When Fr2KCu2Cl6 (space group C2/m) is calculated with r²SCAN+rVV10, the local magnetic moment on Cu is 0.34 μB.
When La3ScIn12 (space group P4/mmm) is calculated with r2SCAN, the (ρλ)_max (worst transport axis) is 15.1 ×10⁻¹⁶ Ω m².
When CuGaIrMg (space group #216) is calculated with r2SCAN, the wavelength of the dip in reflectivity is 420 nm and the reflectance at the local minimum of the reflection spectrum is 38 %.
When Fr₃GeS₃ (space group #12) is calculated with r²SCAN+rVV10, the energy separation ΔE to the next valence band is 0.40 eV.
When Ti3Ru4Ge (space group Pmmm) is calculated with r2SCAN, the occupation n_4p per Ge atom is 2.8 and the normalized first moment of the occupied Ge 4p projected density of states about EF is -4.64 eV.
When LaMgPtZn₂ (space group #44) is calculated with r2SCAN, the calculated E_gap is 0.00 eV.
When B₃Be₄KO₉ (space group #13) is calculated with r2SCAN, the occupation n_3p per K atom is 6.0, the occupied K 3p band center relative to the valence band maximum is -11.06 eV, the occupation n_2p per B atom is 1.1, the occupied B 2p band center relative to the valence band maximum is -4.81 eV, the occupation n_2p per O atom is 5.0 and the occupied O 2p band center relative to the valence band maximum is -3.29 eV.
We ran r2SCAN on Cu₉La₃Ni₂ (space group #71) and found that its ratio of absorption cross-section to particle volume for a small sphere suspended in water at wavelengths of 400 to 700 nm is 18 μm²/μm³ and its ratio of absorption cross-section to particle volume for a small sphere suspended in water at wavelengths of 700 to 1350 nm is 5.0 μm²/μm³.